Calculated properties

bare Ir(111) surface, surface Ir atom (bonded to H and 9 Ir; level with the adsorbate-free surface's top heavy atom; one of 4 alike) beside reacted H2 (split into 2 × H (on Ir)), coverage 0.98 × 10¹⁴ cm⁻² by r2SCAN ΔSCF on r2SCAN+rVV10 geometries (remark: other products may be lower) → E_B(Ir 4f7/2) (E_F = 0, calibrated to one experimental line) 60.31 eV, Ir 4f7/2 binding energy shift relative to the substrate peak -0.50 eV, ΔBE_initial(Ir 4f7/2) vs. substrate peak -0.50 eV, final-state contribution to the Ir 4f7/2 core-level shift relative to the substrate peak 0.00 eV